DFT results

When [Ru(NH3)3(H2O)3]2+ = [Ru(NH3)3(OH)(H2O)2]+ + H+ (aqueous) is calculated with ωB97M-V/SMD//B3LYP-D4 with 12 explicit outer waters plus a DLPNO-CCSD(T) correction found without them (remark: the same calculation in ωB97M-V/SMD missed its lab check; the method's mean absolute error on like measurements is 1.9 log units), the pKa value at 25 °C is 9.6.
When the reaction Ru(tmm)(CO)3 → Ru(tmm)(CO)2* + CO* (with further changes of bonds; Ru(tmm)(CO)3 = tricarbonyl(trimethylenemethane)ruthenium) on bare NiSi(010), in the setting Pnma, whose b is the shortest axis (1.13 nm² cell, gas at 10 Pa) is calculated with transition-state theory on rev-vdW-DF2//r2SCAN+rVV10 (remark: this method missed its lab check on sticking probabilities; a lower, reacted state exists; the adsorbed molecule has a nearly broken bond; the slab has a lower form), the Arrhenius activation energy at 250 °C, relative to the adsorbed state is 0.39 eV, the lg(k/s⁻¹) for the reaction starting from the adsorbed state, 250 °C is 9.1 and the log10 of the forward turnover frequency in s⁻¹ at 250 °C, neglecting the reverse reaction is 4.2.
When V_O with H and F added, near the amorphous Al2O3/amorphous InGaZnO4 interface (0.4 Å into the amorphous Al2O3 from interface 2) is calculated with r²SCAN (remark: one site in one model; includes a wider rearrangement of the stack; an unsure charge correction; a lower structure may be missing; not checked against measurements), the passivation reaction energy (exothermic negative), chemical potentials from H2 and F2 molecules, Fermi level at midgap of amorphous InGaZnO4 is -5.05 eV and the passivation reaction energy (negative if exothermic) from HF (Fermi level at mid-gap of amorphous InGaZnO4) is -2.23 eV.
When CH3CH2CH3 adsorbed on Al/Rh-terminated RhAl(110) is calculated with detailed balance with unit sticking on r2SCAN+rVV10//rev-vdW-DF2 (remark: the same calculation in rev-vdW-DF2 missed its lab check on binding energies), the log10 of the thermal desorption rate constant k_des in s⁻¹ at 200 °C is 10.7, the log10 of the thermal desorption rate constant k_des in s⁻¹ at 300 °C is 11.5 and the log10 of the thermal desorption rate constant k_des in s⁻¹ at 400 °C is 11.9.
When Zr5NiSb3 (P63/mcm, no. 193) (r2SCAN structure) is calculated with r²SCAN, the resistivity–mean free path product for transport along a, constant-λ approximation is 33.6 ×10⁻¹⁶ Ω m², the ρλ along the c axis at constant λ is 9.35 ×10⁻¹⁶ Ω m² and the resistivity × mean free path (constant MFP, based on direction-averaged conductivity) is 18.0 ×10⁻¹⁶ Ω m².
We ran HSE06//r2SCAN+rVV10 on the reaction HCl(g) → HCl(surface, split or whole) on HCl-adsorbed Si(100) (θ = 0.8 HCl/nm², clean starting surface: p(2×2), buckled dimers) (1.18 nm² cell) (remark: r2SCAN+rVV10 missed its lab check on metals) and found that its coverage-averaged reaction energy, 0 → this coverage is -2.75 eV.
We ran r2SCAN+rVV10 on an O atom (bonded to 3 Ru of the surface) of adsorbed atomic O on clean Ru(0001) (coverage 0.99 per nm²) and found that its O–Ru bond length to the surface is 1.98 Å and its perpendicular height above the outermost heavy atom of the adsorbate-free substrate is 1.1 Å.
We ran r2SCAN+rVV10 on HfO2, polar orthorhombic phase (Pca21) ((111) film at -1% biaxial strain, uniform polarization reversal through the tetragonal structure) (remark: not checked against measurements) and found that its ΔE_sw (switching barrier) is 83.7 meV per formula unit, its P_s = ΔP/2 along the c axis is 56.0 μC cm⁻² and its out-of-plane component of the spontaneous polarization (P_s) is 33.0 μC cm⁻².
We ran r²SCAN on wurtzite ZnO with Mg on 66.7% of the cation sites ((0001) film at -2% biaxial strain, one quasi-random Mg32Zn16O48 cell, single domain) (remark: not checked against measurements) and found that its stiffness tensor element c11 is 215 GPa, its stiffness tensor element c12 is 121 GPa, its stiffness tensor element c13 is 102 GPa, its stiffness tensor element c33 is 216 GPa and its stiffness tensor element c44 is 44 GPa.
When the reaction 1/2 Cl2(g) → Cl(surface) on NiAl(110) slab, initially bare, with Cl surface coverage of 4.3 atoms per square nanometre (0.92 nm² cell) is calculated with r2SCAN+rVV10 (remark: this method missed its lab check), the coverage-averaged reaction energy, 0 → this coverage is -2.14 eV and the coverage-averaged reaction energy, 1.1 nm⁻² → this coverage is -2.16 eV.
We ran ωB97M-V//ωB97X-D3(BJ) on dissociative electron capture by gaseous RuO2Br2 to give RuOBr2 + O⁻ (remark: not checked against measurements; unsure, as CCSD(T) disagrees; a ground state's spin is unsure) and found that its thermodynamic threshold (T = 0 K) is 2.05 eV.
We ran ωB97M-V//ωB97X-D3(BJ) on gaseous TiCpF2 (name: (cyclopentadienyl)difluorotitanium) (remark: not checked against measurements; a ground state's spin is unsure) and found that its adiabatic electron affinity (EA_a) is 0.60 eV and its VDE of the anion is 0.96 eV.
We ran r2SCAN-D4//ωB97X-D3(BJ) on the gas-phase dissociative electron attachment e⁻ + MoCp2Cl2 → MoCp2Cl + Cl⁻ (remark: not checked against measurements) and found that its thermodynamic threshold (T = 0 K) is -0.62 eV.
When the protolytic elimination of HCl from SiCl4 + H2O to form SiCl3OH in the gas phase is calculated with PBE0-D3(BJ)//ωB97X-D3(BJ) (remark: the same calculation in ωB97M-V missed its lab check on activation energies), the activation enthalpy at 298 K relative to the separated reactants on the singlet surface is 80.7 kJ/mol.
When an added fluorine atom in amorphous Ti35Si22N43 (mean over cells, without zero-point energy) is calculated with PBEsol on rescaled r2SCAN geometries (remark: not checked against measurements; the glass itself settled at a site, which makes this unsure; a learned potential made the glass), the incorporation energy per atom at the most stable site (F2 gas reference) is -4.12 eV.
We ran r²SCAN on a sulfur substitutional in Ge (net spin 1 μB at charge +1 and 0 μB at charge 0) (remark: it has rearranged away from the named sites; this method missed its lab check) and found that its ε(0/+) − E_v is 0.33 eV and its donor ionization energy (0/+) is 0.12 eV. Experimentally, Ge (Fd-3m) has a defect level below the conduction band of 0.3 eV (for S, donor (+/0), substitutional).
When Ge(OMe)4 adsorbed on α-cristobalite SiO2(101) with 4.9 single silanols per nm² (coverage 0.61 per nm², intact) is calculated with RPBE-D3//r2SCAN+rVV10 (remark: the same calculation in r2SCAN+rVV10 missed its lab check), the adsorbate binding energy E_b (more negative = stronger binding) is -0.94 eV.
When the gas-phase reaction W(NEt2)6 → W(NEt2)5 + NEt2 is calculated with a collision-limit estimate on PBE0-D3(BJ) (remark: not checked against measurements), the upper bound on log10(k∞/s⁻¹) at 200 °C is 5.3, the upper bound on log10(k∞/s⁻¹) at 300 °C is 8.3 and the upper bound on log10(k∞/s⁻¹) at 400 °C is 10.4.
We ran r²SCAN on N at a vacancy trap on the Al sublattice of TiAl (P4/mmm, no. 123) (N next to 1 Al and 4 Ti) (remark: run without spin, though r2SCAN would give the crystal moments) and found that its minimum N-Al distance is 1.96 Å, its minimum N-Ti distance is 2.02 Å, its offset of the nitrogen atom from the closest occupied aluminum site (perfect-crystal position) is 1.90 Å and its separation between the nitrogen atom and the closest vacant aluminum lattice site is 2.2 Å.
We ran detailed balance with unit sticking on r2SCAN+rVV10//rev-vdW-DF2 on BHBr2 adsorbed on the W (110) facet (remark: the same calculation in rev-vdW-DF2 missed its lab check on binding energies; some starts fell apart, so it may be short-lived) and found that its log10 of the thermal desorption rate constant k_des in s⁻¹ at 200 °C is -16.0, its log10 of the thermal desorption rate constant k_des in s⁻¹ at 300 °C is -10.3 and its log10 of the thermal desorption rate constant k_des in s⁻¹ at 400 °C is -6.3.
We ran LAK + Boltzmann transport with a constant relaxation time on HP-LaPdSn (r2SCAN structure) (remark: the same calculation in r2SCAN missed its lab check on Hall coefficients for a constant mean free path; so anisotropic that a polycrystal's value can lie far from the mean) and found that its ordinary low-field Hall coefficient R_H for B ∥ a at 295 K (negative for electrons) is 7.55 ×10⁻¹⁰ m³/C, its low-field ordinary R_H (295 K, H ∥ c) is -26.2 ×10⁻¹⁰ m³/C and its direction-averaged ordinary low-field Hall coefficient R_H at 295 K (negative for electrons) is -3.71 ×10⁻¹⁰ m³/C.
When BaTiO3 perovskite ((001) film at -1% biaxial strain, space group Cm, pseudocubic axes a ≤ b) is calculated with r2SCAN+rVV10 (remark: not checked against measurements; functionals give different space groups; the cell is polar, so this may be a frozen ferroelectric's response), the point-charge polarization with formal ionic charges is 23.3 μC cm⁻².
When H3PO2(aq) ⇌ H⁺(aq) + H2PO2⁻(aq) (ligand, in any protonation state: hypophosphite) is calculated with ωB97M-V/C-PCM//B3LYP-D4 with no outer waters and a literature proton hydration energy (remark: the same calculation in ωB97M-V/SMD missed its lab check), the pKa value at 25 °C is 3.6.
We ran PBE0-D3(BJ)//ωB97X-D3(BJ) on the gas-phase ion-pair formation e⁻ + isoprene → CH3C(CH2)CHCH⁺ (rearranged) + H⁻ + e⁻ (parent molecule: 2-methyl-1,3-butadiene) (remark: not checked against measurements) and found that its thermodynamic threshold (T = 0 K) is 10.84 eV.
We ran PBE0-D3(BJ) on r2SCAN+rVV10 geometries on the reaction Si-CH3 + HCl → Si-Cl + CH4 of one molecule with one Si-CH3 bond in organosilicate glass (SiCOH) with CH3/Si = 1 (Si22C22O33H66 model) (at one 1.84 Å bond picked as typical, with the attacked Si bonded to 3 O and 1 C, and the leaving C to 3 H and 1 Si at angles of 109°, 112° and 112° to the bond) (remark: the same calculation in r2SCAN+rVV10 missed its lab check on reaction energies; the glass is a bond-switching model) and found that its reaction energy E_rxn (w.r.t. the isolated molecule and bare glass, by-product outgassed, negative if downhill) is -1.04 eV.
We ran ωB97M-V//ωB97X-D3(BJ) on the gas-phase reaction MoBr2(CO)2⁻ → MoBr(CO)2⁻ + Br (remark: not checked against measurements) and found that its dissociation energy D_0 is 3.86 eV.
We ran LC-ωPBE-D3(BJ)/SMD//B3LYP-D4 on the aqueous cleavage of the Hf-N bond of Hf(NH2)3-NHHf(NH2)3 (a cluster model of a nitrogen-rich nitride of Hf) by H3PO4 (3 further explicit waters, etchant at 1 mol/L, a path on which the metal first binds the new group) (remark: this method missed its lab check; another path, with a much lower barrier, may be taken instead; the metal has fewer neighbors than in many solids, so may react far more easily than its film; the metal may hold too few waters; ωB97M-V's barriers on metals are below measured ones; forms with a further bridge, which can be much lower, were left out) and found that its Gibbs free energy barrier at 25 °C (largest rise from the reactants or any preceding minimum) is 81.9 kJ/mol and its log10 of the Eyring rate constant per bond (s⁻¹) at 25 °C and 1 M etchant is -1.5.
When fluorine at an interstitial site in A-La2O3 (in the lowest form on its migration path) is calculated with HSE06 (remark: not checked against measurements), the relaxation volume (charge state -1, electron reservoir at the VBM) is 5.1 Å3 and the relaxation volume in charge state -1 with the Fermi level at the conduction band minimum is 4.3 Å3.
When a silicon–carbon divacancy in zinc blende SiC (3C polytype, charge +1, spin 3/2, about C3v symmetry, nucleus: C with 4 Si at 1.88 to 1.89 Å, 2.92 Å from the atom with the most spin, mean of 6 alike) is calculated with DD-PBE0 on HSE06 geometries (remark: a state with opposed spins is lower; not HSE06's ground state), the A_iso(¹³C) is 5.58 MHz, the anisotropic ¹³C HFC A_aniso (A∥ = A_iso + 2A_aniso) is 1.62 MHz and the site spin magnetisation (Voronoi-cell integration) is 0.043 electrons.
We ran r2SCAN+rVV10+SOC on Co substituting for W in free-standing monolayer 2H-WSe2 (remark: such values missed their lab check) and found that its ε(0/+) − E_v is -0.04 eV, its donor ionization energy (0/+) is 1.46 eV, its ε(+1/0) vs. vacuum is -5.13 eV, its acceptor ionization energy (-/0) is 0.85 eV, its E_c − ε(-/0) is 0.56 eV and its ε(0/-1) vs. vacuum is -4.24 eV.
We ran RPBE//rev-vdW-DF2 on loss of one I atom from adsorbed TaI4 to the surface, forming TaI3* and I*, on Si-terminated TaSi2(10-12) (remark: this method puts whole depositions too far uphill; the surface itself rearranges) and found that its reaction energy relative to isolated adsorbed species, without coadsorbate interactions is -0.38 eV.
We ran rev-vdW-DF2 on loss of one H atom from adsorbed CH2CNH to the surface, forming CH2CN* and H*, on Al-terminated RuAl(100) (remark: this method missed its lab check) and found that its activation energy (E_a) relative to the adsorbed reactant state is 1.60 eV and its transition-state energy relative to the gas-phase reactant is -0.85 eV.